{"compound": "elemental silicon-I", "system": "Au_Si-Bi_Si pair, μ_tot(q = +1) = 3 μB, μ_tot(q = 0) = 2 μB, q = 0 in a metastable atomic configuration", "method": "DFT (r2SCAN)", "remark": "the spin is unsure; a lower electronic state was found; such barriers missed their lab check, and real ones can be far lower", "nonradiative electron capture barrier in the Marcus approximation, charge state +1 before capture [eV]": 1.29, "classical hole trapping barrier from configuration-coordinate potential energy curves, defect charge 0 before capture [eV]": 0.00, "Marcus barrier for hole capture in charge state 0 [eV]": 0.00}
{"compound": "orthorhombic AlLuSi", "space_group": "Cmcm", "system": "grain-boundary-free, perfectly rough surfaces (p = 0), orientationally averaged", "method": "r2SCAN + SOC + a Boltzmann size-effect model", "remark": "not checked against measurements; its bulk resistivity comes from a calculation that missed its lab check", "thin-film resistivity at 295 K and 5 nm thickness [μΩ·cm]": 38.2, "thin-film resistivity at 295 K and 10 nm thickness [μΩ·cm]": 27.9, "thin-film resistivity at 295 K and 20 nm thickness [μΩ·cm]": 22.3, "thin-film resistivity at 295 K and 50 nm thickness [μΩ·cm]": 18.9}